First-principles data

crystal & space group & system & functional & remark & result \\
\hline
monoclinic HfO2 & P21/c & C on O's site next to F on O's site, charge +2, spin 1/2, on the O site with 3 Hf at a mean 2.08 Å and the O site with 3 Hf at a mean 2.08 Å, about C1 symmetry, nucleus: O with 4 Hf at 2.09 to 2.23 Å, 2.68 Å from the atom with the most spin & HSE06 & - & p contribution to the site's PAW-sphere spin magnetisation 0.008 electrons \\
corundum (Al$_{2}$O$_{3}$) & - & interstitial O, charge -1, spin 1/2, about C2 symmetry, nucleus: O with 4 Al at 1.82 to 1.99 Å, 2.16 Å from the atom with the most spin, mean of 2 alike & HSE06 & this charge is never the stable one & p contribution to the site's PAW-sphere spin magnetisation 0.032 electrons \\
Si$_{2}$N$_{2}$O & Cmc2$_{1}$ & F-vacancy pair (F$_{O}$–Va$_{N}$), charge +1, spin 1/2, about C1 symmetry, nucleus: N with 3 Si at 1.70 to 1.71 Å, 1.7 Å from the atom with the most spin & HSE06 & this charge is never the stable one & p contribution to the site's PAW-sphere spin magnetisation 0.025 electrons \\
InGaZnO$_{4}$ & P2/m & Hf-O pair (Hf$_{In}$–O$_{i}$), Ga and Zn ordered in rows, charge +2, spin 1/2, on the In site with 6 O at a mean 2.19 Å, about Cs symmetry, nucleus: O with 1 Zn at 2.00 Å and 3 In at 2.14 to 2.18 Å, 3.95 Å from the atom with the most spin, mean of 2 alike & HSE06 & - & p contribution to the site's PAW-sphere spin magnetisation 0.015 electrons \\
alpha-quartz SiO2 & P3221 & Mg on Si's site next to a vacancy of O, charge -1, spin 1/2, about C1 symmetry, nucleus: O with 2 Si at 1.61 to 1.62 Å, 1.62 Å from the atom with the most spin & HSE06 & - & p contribution to the site's PAW-sphere spin magnetisation 0.056 electrons \\
wurtzite ZnO & P63mc & Ru on Zn's site, charge +1, spin 5/2, about C3v symmetry, nucleus: O with 3 Zn at 2.02 Å and 1 Ru at 2.05 Å, 2.05 Å from the atom with the most spin, mean of 4 alike & HSE06 & - & p contribution to the site's PAW-sphere spin magnetisation 0.200 electrons \\
2H-AlN & - & O-vacancy pair (O$_{N}$–Va$_{Al}$), charge 0, spin 1, about Cs symmetry, nucleus: N with 3 Al at 1.82 to 1.83 Å, 3.36 Å from the atom with the most spin & HSE06 & - & p contribution to the site's PAW-sphere spin magnetisation 0.165 electrons \\
HfZrO$_{4}$ & Pc & Ga replacing Hf, polar orthorhombic phase, Hf and Zr in alternate (001) planes, charge -2, spin 1/2, about C1 symmetry, nucleus: O with 1 Hf at 2.01 Å, 1 Zr at 2.10 Å and 1 Ga at 2.12 Å, 2.12 Å from the atom with the most spin & HSE06 & this charge is never the stable one & p contribution to the site's PAW-sphere spin magnetisation 0.028 electrons \\
wurtzite GaN & P6$_{3}$mc & F replacing N, charge +1, spin 1/2, about Cs symmetry, nucleus: N with 4 Ga at 1.94 to 1.95 Å, 1.95 Å from the atom with the most spin, mean of 2 alike & HSE06 & this charge is never the stable one & p contribution to the site's PAW-sphere spin magnetisation 0.034 electrons \\
hafnon (HfSiO$_{4}$) & - & vacant Hf site, charge +2, spin 1, about C2 symmetry, nucleus: O with 1 Si at 1.63 Å and 2 Hf at 2.12 to 2.33 Å, 2.65 Å from the atom with the most spin, mean of 2 alike & HSE06 & the state is in doubt & p contribution to the site's PAW-sphere spin magnetisation 0.041 electrons \\
rock-salt MgO & - & interstitial O, charge -1, spin 1/2, about D3d symmetry, nucleus: O with 3 Mg at 1.85 Å and 1 O at 1.88 Å, part of the defect and with the most spin, mean of 2 alike & HSE06 & this charge is never the stable one & p contribution to the site's PAW-sphere spin magnetisation 0.400 electrons \\
rutile TiO$_{2}$ & P4$_{2}$/mnm & Ga replacing Ti, charge 0, spin 1/2, about C1 symmetry, nucleus: Ti with 6 O at 1.84 to 2.14 Å, 2.14 Å from the atom with the most spin & HSE06 & - & p contribution to the site's PAW-sphere spin magnetisation -0.003 electrons; d-orbital spin population in the atom's PAW sphere -0.019 electrons \\
β-Si$_{3}$N$_{4}$ & - & interstitial N, charge +2, spin 1/2, about Cs symmetry, nucleus: N with 1 N at 1.17 Å and 2 Si at 1.94 Å, part of the defect, 1.17 Å from the atom with the most spin & HSE06 & - & p contribution to the site's PAW-sphere spin magnetisation 0.063 electrons \\